Computed values

At the rev-vdW-DF2//r2SCAN+rVV10 level, the reaction HfCl4 → HfCl3* + Cl* at a full inhibitor layer of diethyl sulfide (bound by Et2S → C2H5S* + C2H5*; 2.5 per nm²), less one molecule per cell, on clean (0001) facet of Ru (1.57 nm² of surface per supercell) (remark: not checked against measurements) shows a reaction energy (from the separated reactants to the adsorbed products) of -2.53 eV.

According to ωB97M-V//ωB97X-D3(BJ), the gas-phase ion-pair formation e⁻ + GaMe2(SH) → GaMe2⁺ + SH⁻ + e⁻ (remark: not checked against measurements) has a thermochemical threshold energy at 0 K of 7.43 eV.

At the ωB97M-V/C-PCM//B3LYP-D4 level, the wet-etch step in which aqueous OH⁻ cleaves the Ge-H bond of the Ge cluster model Ge(GeH₃)₂F-H (explicit solvation by 3 further H2O, 1 mol dm⁻³ etchant, by an associative mechanism) (remark: this method missed its lab check; the change with temperature is unreliable; rough, as its top isn't a saddle; ωB97M-V's barriers for Ge and SiGe are far above those from measured etch rates) shows a log10 of the Eyring rate per bond in s⁻¹ (80 °C, 1 mol/L of etchant) of -2.8.

According to r2SCAN+rVV10, wurtzite Al₀.₇₅Sc₀.₂₅N:Zr with 6.25% cation-site substitution and 2.08% of cation sites vacant for charge compensation (cell relaxed to zero stress, single Al₃₂Sc₁₂Zr₃N₄₈ SQS, all units switched together via the layered hexagonal phase) has a volume per cation site (at the transition state) of 21.99 Å³, a c/a ratio (at the transition state) of 1.280 and a calculated band gap (at the transition state) of 2.12 eV.

At the r2SCAN with HSE06 band edges + a polaron self-interaction correction level, a germanium atom occupying a tin lattice site in rutile SnO₂ (remark: such peaks were too low in GaN) shows an emission peak if radiative (electron capture at charge +1) of 1.59 eV.

According to ωB97M(2)//PBE0-D3(BJ), the gas-phase reaction AlH2Br → AlH2 + Br (remark: not checked against measurements) has a reaction enthalpy at 298 K of 435.2 kJ/mol.

According to B2GP-PLYP-D3(BJ)//ωB97X-D3(BJ), the gas-phase dissociative ionization e⁻ + GeEt3Cl → GeEt3 + Cl⁺ + 2 e⁻ (remark: not checked against measurements) has a thermochemical threshold energy at 0 K of 17.40 eV.

According to DFT-PBEsol, polar orthorhombic (Pca21) HfO₂ ((101) growth plane, -1% biaxial strain) (remark: not checked against measurements) has a lattice constant a of 5.227 Å, a lattice constant b of 4.968 Å and a lattice constant c of 5.038 Å.

According to RPA+rSE@PBEsol//r2SCAN+rVV10, SiH₄ on unpassivated MgO(100) (0.71 intact molecules per nm²) (remark: not checked against measurements; probably bound too strongly, as single excitations are large) has an adsorption energy (negative if bound) of -0.31 eV.

According to PBEsol with a finer k-mesh on r2SCAN+rVV10 geometries, a shorted capacitor of tetragonal (P4mm) PbTiO3 (001) between Pt(001) electrodes (25 cation planes thick, ending in TiO2, fcc Pt strained to fit the film, abrupt single-domain model) (remark: the same calculation in r2SCAN+rVV10 missed its lab check; a band edge may be pinned at the Fermi level; includes any change in the interface's bonding) has a change in the electron barrier on polarization switching (pointing away from the electrode minus toward it) of 0.45 eV.

At the optB88-vdW//rev-vdW-DF2 level, the reaction cyclo[CH(SiH3)CHCHCHCH]* → cyclo[CH(SiH2)CHCHCHCH]* + H* on Co/Si-terminated CoSi2(110) (remark: the same calculation in rev-vdW-DF2 missed its lab check; it probably has a faster way to split; DFT didn't follow the whole path) shows an activation barrier from the adsorbed reactant of 0.18 eV and an energy of the transition state relative to the gas-phase reactant of -1.19 eV.

According to ωB97M-V/SMD//B3LYP-D4, the aqueous-phase reaction of HF₂⁻ with Ge(GeH₃)F₂-GeH₃ (Ge cluster model) that breaks the Ge-Ge bond (3 extra explicit H2O, [etchant] = 1 M, associative alternative to the lowest pathway found) (remark: this method missed its lab check; rough, as a constrained structure stands in for a saddle; ωB97M-V's barriers for Ge and SiGe are far above those from measured etch rates) has a Gibbs energy barrier at 25 °C (largest rise from the reactants or any minimum reached first) of 132.4 kJ/mol.

According to r2SCAN+rVV10, a surface Ti atom (bonded to 5 N, and to O of the adsorbate; 0.3 Å above the adsorbate-free surface's top heavy atom; one of 4 alike) beside intact adsorbed RuO4 on clean (100) surface of TiN (adsorption density 0.86 nm⁻²) (remark: partly dissociated, with a bond stretched by over 18%) has a shortest bond length Ti-N of 2.09 Å, a longest bond length Ti-N of 2.46 Å and a bond length Ti-O (to the adsorbate) of 1.73 Å.

At the r2SCAN+rVV10//rev-vdW-DF2 level, the reaction CH2C* → CHC* + H* on Ir(211) (remark: the same calculation in rev-vdW-DF2 missed its lab check) shows an activation barrier from the adsorbed reactant of 0.20 eV.

According to CCSD(T)//ωB97X-D3(BJ), the gas-phase dissociative electron attachment e⁻ + c-C4H6F2 → C4H6F⁻ (SMILES F[C]1CCC1) + F (parent molecule: 1,1-difluorocyclobutane) (remark: not checked against measurements) has a thermochemical threshold energy at 0 K of 4.84 eV.

At the rev-vdW-DF2 level, CHC adsorbed on Rh(111) already carrying 4.0 I adatoms per square nanometre (slab area 1.01 × 10⁻¹⁴ cm² per cell) shows a net Bader charge on the adsorbate of -0.46 e, a work function change on adsorption of -0.04 eV and a highest harmonic wavenumber of the adsorbate of 3051 cm-1.

At the scalar-relativistic r2SCAN level, an isolated Sn⁰–Re⁰ atom pair (CM-frame energies, classical scattering off the repulsive wall of the lowest electronic state found) (remark: not checked against measurements) shows a momentum-transfer cross section (at 100 eV) of 5.60 Å², a momentum-transfer cross section (at 300 eV) of 3.62 Å², a momentum-transfer cross section (at 1000 eV) of 2.08 Å² and a momentum-transfer cross section (at 3000 eV) of 1.18 Å².

According to PBEsol (partly with r2SCAN force constants) + T-matrix and Boltzmann transport, a titanium atom occupying a gallium lattice site in zincblende GaP [No. 216] (charge state +1, free-carrier scattering neglected, defect concentration 1 × 10²⁰ cm⁻³, T = 300 K, RTA) (remark: the same calculation in r2SCAN missed its lab check on dopants that give free carriers; the defect's scattering is probably a little low; from a small supercell, whose images affect the defect strongly) has a phonon frequency (below which 50% of the heat is carried) of 1.6 THz and a phonon mean free path (below which 50% of the heat is carried) of 430 nm.

According to RPBE ΔSCF on r2SCAN+rVV10 geometries, a surface Si atom (bonded to 4 Ni, and to O of the adsorbate; 0.2 Å above the adsorbate-free surface's top heavy atom) beside intact adsorbed Co(CO)3(NO) on clean (010)-oriented NiSi surface (Pnma convention, b shorter than a and c) (adsorption density 0.89 nm⁻²) (remark: its lab check passed, but had no case like this; the thin slab distorts; the surface is metastable, as it has a lower form; partly dissociated, with a bond stretched by over 18%; a bond of the surface opens) has a core-level Si 2p3/2 binding energy (from the Fermi level, calibrated to one measured line) of 100.04 eV and a core-level Si 2p3/2 binding-energy shift (relative to the substrate's own line) of 0.36 eV.

According to DD-RSH-CAM, a silicon atom occupying an arsenic lattice site in zincblende AlAs [No. 216] (remark: this method missed its lab check) has a transition level above valence band (0/-1) of 0.79 eV and a transition level below conduction band (0/-1) of 1.44 eV.

At the DFT-HSE06 level, La-doped m-ZrO₂ (space group P21/c), 6.25 cat.% La, with 1.56% compensating and 3.12% uncompensated vacancies on the O sites (zero stress, one Zr₃₀La₂O₆₁ special quasirandom structure (SQS)) (remark: not checked against measurements) shows a shortest edge of the pseudocubic cell of 5.161 Å, a middle edge of the pseudocubic cell of 5.235 Å and a longest edge of the pseudocubic cell of 5.326 Å.

At the HISS level, the H interstitial near the amorphous HfO₂/monolayer WSe₂ interface (0.3 Å into the monolayer WSe2 from interface 1, bonded to 1 O at charge +1, bonded to 1 Hf at charge -1) (remark: one site in one model; one charge is only metastable; its depth differs with its charge; the same calculation in HSE06 missed its lab check) shows a transition level above valence band of monolayer WSe2 (+1/0) of 2.92 eV and a transition level above valence band of monolayer WSe2 (0/-1) of -0.10 eV.

At the r2SCAN+rVV10 level, the Ruddlesden-Popper form of Ba₄Zr₃O₁₀ (I4/mmm structure at its equilibrium lattice parameters) (remark: not checked against measurements) shows an effective coordination number of Zr of 6, a largest displacement of Zr from its ideal site of 0.05 Å and a largest displacement of O from its ideal site of 0.05 Å.

At the DFT-r2SCAN level, a Zn atom (neighbours O at 1.88, 1.90 and 1.98 Å; H at 1.75 Å; nearest metal Ga at 2.98 Å; 1.75 Å from the defect) at an O vacancy holding one H (charge 0; as H on metal; the missing O was bonded to 2 In and 1 Zn; nearest metals In at 1.8 Å, Zn at 2.0 Å, In at 2.2 Å, In at 3.5 Å and Ga at 3.5 Å) in amorphous In-Ga-Zn oxide (In:Ga:Zn = 4:2:3) (remark: a learned potential made the glass; it may ionize in a larger cell; this form is never the stable one in HSE06) shows a net s spin on the atom (in its PAW sphere) of 0.005 electrons, a net p spin on the atom (in its PAW sphere) of 0.025 electrons and a net d spin on the atom (in its PAW sphere) of 0.021 electrons.

At the binary-encounter-Bethe (BEB) theory on Hartree-Fock orbitals with an ωB97M-V threshold level, gaseous AlI (name: aluminium monoiodide) (remark: not checked against measurements) shows a total electron-impact ionization cross section at 10 eV of 0.407 Å², a total electron-impact ionization cross section at 12 eV of 1.75 Å², a total electron-impact ionization cross section at 15 eV of 3.77 Å², a total electron-impact ionization cross section at 20 eV of 6.25 Å², a total electron-impact ionization cross section at 30 eV of 8.57 Å² and a total electron-impact ionization cross section at 50 eV of 9.43 Å².

According to DFT-r2SCAN, the oxygen–nitrogen complex (Oᵢ–N_Si) in diamond cubic Si (charge +1, Cs symmetry, atom: the defect's O, with 2 Si as neighbours) has a bond angle Si-O-Si of 154 degrees.

At the ωB97M-V//ωB97X-D3(BJ) level, gas-phase cleavage of the parent ion SiF₂ClBr⁺ into the fragment ion SiF₂Cl⁺ and atomic Br (remark: not checked against measurements) shows a dissociation energy at 0 K of 1.33 eV.

According to r2SCAN + Landauer transport, sulfur as an impurity at the Σ = 11 (332) symmetrical tilt boundary about [11̄0] in b.c.c. molybdenum (interstitial site, solute coverage 4.3 atoms/nm²) (remark: this method missed its lab check on pure metals' clean boundaries; may not be converged) has a specific resistance added to the clean boundary's of -0.024 fΩ m², a specific resistance of 0.890 fΩ m², a mean electron reflection probability of 51.7 % and a Landauer conductance per area of 0.5811 ×10¹⁵ S/m².

At the DFT-r2SCAN level, the tantalum interstitial in sphalerite ZnSe shows a Bader charge of the Ta atom (defect charge +3) of 1.48 e, a Bader charge of the Ta atom (defect charge +2) of 1.22 e and a Bader charge of the Ta atom (defect charge +1) of 1.06 e.

At the DFT-r2SCAN level, wurtzite ZnO:In with 12.5% cation-site substitution and 6.25% of cation sites vacant for charge compensation (zero stress, one Zn₃₉In₆O₄₈ special quasirandom structure (SQS)) (remark: not checked against measurements) shows a static permittivity perpendicular to c (at fixed strain) of 9.21 and a static permittivity along c (at fixed strain) of 11.28.

According to r2SCAN on HSE06 geometries, the boron–boron complex (B_C–B_C) in 4H-SiC (4H polytype, charge +1, spin 1/2, on the quasi-cubic site of C and the quasi-cubic site of C, about C1 symmetry, nucleus: B with 4 Si at 1.94 to 2.12 Å, part of the defect, 2.68 Å from the atom with the most spin) (remark: probably depends on the cell's size; in a test radical the isotropic part was over 25% off the all-electron value) has an isotropic ¹¹B hyperfine coupling a of 13.9 MHz and an axial ¹¹B hyperfine coupling b (A∥ = a + 2b) of 6.96 MHz.

According to DFT-r2SCAN, an O atom (bonded to 2 Ga and 1 Zn; 3.34 Å from the defect) at interstitial H (charge -1; as H on metal; nearest metals Zn at 1.6 Å, Zn at 1.7 Å, Ga at 3.7 Å, In at 3.8 Å and Zn at 3.9 Å) in low-density amorphous structure of InGaZnO₄ at 4.75 grams per cubic centimetre (remark: such values missed their lab check; a learned potential made the glass; usually not the lowest form at this charge; includes a lasting rearrangement of the glass) has a quadrupole coupling C_Q of ¹⁷O of 5.27 MHz and a field-gradient asymmetry η of 0.72.